Simulation summary

Q: What does optB88-vdW on rev-vdW-DF2 geometries give for an ordered monolayer of the phosphonic acid C4H11O3P (R-PO(OH)2 → RPO3* + H2, R = butyl) on adsorbate-free NiAl(110) (molecular coverage 4.33 nm⁻², 1 per periodic cell) (remark: not checked against measurements)?
A: The monolayer formation energy per molecule from the uncoated substrate and the vapor (negative values favorable) is -2.78 eV.

Task: estimate the r²SCAN+rVV10 on rev-vdW-DF2 geometries result for an ordered monolayer of the phosphonic acid C6H6F9O3P (R-PO(OH)2 → RPO3H* + H*, R = 1H,1H,2H,2H-perfluorohexyl, H* on a surface anion) on bare anatase TiO2(101) (2.58 molecules per nm², 1 per cell) (remark: not checked against measurements).
Answer: monolayer formation energy per molecule from the uncoated substrate and the vapor (negative values favorable) -3.03 eV